Calculated properties

Task: estimate the PET-OMAD-S+D3(BJ) (machine-learned potential) result for CdHgMg5S7 (cadmium mercury magnesium sulfide) (#160).
Answer: minimum optical phonon frequency ω_min at the Γ point (imaginary modes negative) 19.42 cm-1

Q: What does r2SCAN+D3(BJ) give for Cs2Na2HgP2 (cesium sodium mercury phosphide) (#166)?
A: The minimum optical phonon frequency ω_min at the Γ point (imaginary modes negative) is 40.05 cm-1, the direction-averaged optical dielectric constant is 5.076 and the orientationally averaged refractive index in the long-wavelength limit is 2.253.

Task: estimate the SevenNet-0 (machine-learned potential) result for Sn5S2Te3 (Cm) (+2% biaxial strain in the (001) plane).
Answer: minimum optical phonon frequency ω_min at the Γ point (imaginary modes negative) 24.94 cm-1

Q: What does rigid-ion Morse (force field) give for titanium orthosilicate (TiSiO4) (#30) (remark: doubtful: it relaxed to a cell whose proportions differ from the given one's by over 8%)?
A: The minimum optical phonon frequency ω_min at the Γ point (imaginary modes negative) is 166.6 cm-1.

Task: estimate the r2SCAN+D3(BJ) result for Li2H6PtO6 (#147) ((0001) plane strained biaxially by -2.25%, remaining dimensions unchanged).
Answer: minimum optical phonon frequency ω_min at the Γ point (imaginary modes negative) 200.9 cm-1

Task: estimate the DFT-PBEsol result for SrSb2SnO6 (#146) (+4.5% strain along the [0001] axis, no transverse cell relaxation).
Answer: minimum optical phonon frequency ω_min at the Γ point (imaginary modes negative) 55.34 cm-1, direction-averaged optical dielectric constant 4.027, orientationally averaged refractive index in the long-wavelength limit 2.007 and birefringence Δn (n_e − n_o) -0.051

Task: estimate the MACE-MPA-0 (machine-learned potential) result for InB5P3Sb3 (#156).
Answer: minimum optical phonon frequency ω_min at the Γ point (imaginary modes negative) 24.18 cm-1

Q: What does MACE-MPA-0 (machine-learned potential) give for MgZn2In2O6 (magnesium zinc indium oxide) (#160)?
A: The minimum optical phonon frequency ω_min at the Γ point (imaginary modes negative) is 54.29 cm-1.

Task: estimate the DFT-PBEsol result for bismuth oxytelluride (Bi2O2Te) (#139).
Answer: minimum optical phonon frequency ω_min at the Γ point (imaginary modes negative) 53.68 cm-1

Q: What does EAM (force field) give for NiAgCu3 (R3m)?
A: The minimum optical phonon frequency ω_min at the Γ point (imaginary modes negative) is 45.60 cm-1.

Task: estimate the DFT-PBEsol result for MoIr intermetallic (#123).
Answer: minimum optical phonon frequency ω_min at the Γ point (imaginary modes negative) 143.3 cm-1

Q: What does SevenNet-0 (machine-learned potential) give for K2LiYI6 (potassium lithium yttrium iodide) (#225)?
A: The minimum optical phonon frequency ω_min at the Γ point (imaginary modes negative) is -26.72 cm-1.

Task: estimate the r2SCAN+D3(BJ) result for CdSnO3 (P21/m) (-2.25% uniaxial strain along [010], other dimensions held).
Answer: minimum optical phonon frequency ω_min at the Γ point (imaginary modes negative) 56.19 cm-1, direction-averaged optical dielectric constant 3.941 and orientationally averaged refractive index in the long-wavelength limit 1.985

Task: estimate the DFT-r2SCAN result for InGa3NP2As (#25) ((001)-plane biaxial strain: +1.5%).
Answer: minimum optical phonon frequency ω_min at the Γ point (imaginary modes negative) 80.58 cm-1

Q: What does DFT-PBEsol give for ordered Sr0.5Ba0.5TiN2 (#99)?
A: The minimum optical phonon frequency ω_min at the Γ point (imaginary modes negative) is 95.01 cm-1.

Task: estimate the DFT-PBEsol result for SrLiSF (#129).
Answer: minimum optical phonon frequency ω_min at the Γ point (imaginary modes negative) 106.8 cm-1, direction-averaged optical dielectric constant 3.839, orientationally averaged refractive index in the long-wavelength limit 1.959 and birefringence Δn (n_e − n_o) -0.093

Q: What does LDA+SOC give for NaLiTa2S4 (P-3m1) (-1.5% biaxial strain in the (0001) plane)?
A: The minimum optical phonon frequency ω_min at the Γ point (imaginary modes negative) is 47.81 cm-1.

Task: estimate the DFT-HSE06 result for Mo2Ni (I4/mcm).
Answer: minimum optical phonon frequency ω_min at the Γ point (imaginary modes negative) 134.0 cm-1

Q: What does DFT-HSE06 give for TaMo4 intermetallic (#87)?
A: The minimum optical phonon frequency ω_min at the Γ point (imaginary modes negative) is 156.5 cm-1.

Q: What does DFT-PBEsol give for CoPS (Pmn21) (+2% uniaxial strain along [100], other dimensions held)?
A: The minimum optical phonon frequency ω_min at the Γ point (imaginary modes negative) is 194.8 cm-1.

Task: estimate the PET-OMat-S (machine-learned potential) result for LiTlTiF6 (lithium thallium titanium fluoride) (#149).
Answer: minimum optical phonon frequency ω_min at the Γ point (imaginary modes negative) 44.94 cm-1

Q: What does DFT-PBEsol give for MgYPt4 intermetallic (#216) (at the lattice parameters of MgYNi4)?
A: The minimum optical phonon frequency ω_min at the Γ point (imaginary modes negative) is -77.63 cm-1.

Task: estimate the DFT-r2SCAN result for ordered In0.8Ga0.2P0.4Sb0.6 (#160).
Answer: minimum optical phonon frequency ω_min at the Γ point (imaginary modes negative) 28.41 cm-1

Q: What does DFT-r2SCAN give for K2HgBr3Cl (#8)?
A: The minimum optical phonon frequency ω_min at the Γ point (imaginary modes negative) is 21.31 cm-1, the direction-averaged optical dielectric constant is 3.196 and the orientationally averaged refractive index in the long-wavelength limit is 1.788.

Q: What does DFT-PBEsol give for CsNa2Bi intermetallic (#59) (at 6 GPa) (remark: doubtful: the result may have an error that comes from the set-up or the analysis)?
A: The minimum optical phonon frequency ω_min at the Γ point (imaginary modes negative) is 51.53 cm-1.

Task: estimate the GFN1-xTB (tight binding) result for B4P2AsSb (Pmm2).
Answer: minimum optical phonon frequency ω_min at the Γ point (imaginary modes negative) 115.2 cm-1

Task: estimate the DFT-r2SCAN result for beta-Sn (I41/amd) (+1% biaxial strain in the (110) plane).
Answer: minimum optical phonon frequency ω_min at the Γ point (imaginary modes negative) 49.05 cm-1

Task: estimate the DFT-HSE06 result for Zr5Ga (Cmmm).
Answer: minimum optical phonon frequency ω_min at the Γ point (imaginary modes negative) 101.6 cm-1

Task: estimate the MACE-MPA-0 (machine-learned potential) result for dimanganese boride (Mn2B) (#140) ((100)-plane biaxial strain: -1%).
Answer: minimum optical phonon frequency ω_min at the Γ point (imaginary modes negative) 163.9 cm-1

Q: What does DFT-PBEsol give for wurtzite CdTe (P63mc) (+1.5% shear strain between [11-20] and [1-100])?
A: The minimum optical phonon frequency ω_min at the Γ point (imaginary modes negative) is 26.42 cm-1.

Q: What does DFT-r2SCAN give for BeCN2 (I-42d) (at 12 GPa)?
A: The minimum optical phonon frequency ω_min at the Γ point (imaginary modes negative) is 123.9 cm-1, the orientation-averaged phonon thermal conductivity at 300 K is 32.74 W/(m·K), the phonon thermal conductivity perpendicular to the c-axis at 300 K is 25.28 W/(m·K), the κ_ph ∥ c at 300 K is 47.67 W/(m·K) and the κ_l,avg (300 K, no isotope scattering) is 32.81 W/(m·K).

Task: estimate the DFT-r2SCAN result for MgGa2HfO6 (R3) (+2.4% uniaxial strain along [11-20]).
Answer: minimum optical phonon frequency ω_min at the Γ point (imaginary modes negative) 140.3 cm-1, direction-averaged optical dielectric constant 3.957 and orientationally averaged refractive index in the long-wavelength limit 1.989